tetragonal Ag₂BeGeS₄ (I-42m), elements: metals; HSE06; formation energy of the most stable exchange antisite pair 1.11 eV
cubic Hg₃BeTe₄ (P-43m); r2SCAN; formation energy of the most stable exchange antisite pair 0.04 eV
orthorhombic Tl₂Cu₂SnS₄ (Ibam); r2SCAN; formation energy of the most stable exchange antisite pair 1.00 eV
tetragonal Ag₂BeSnTe₄ (I-42m); r2SCAN; formation energy of the most stable exchange antisite pair 0.13 eV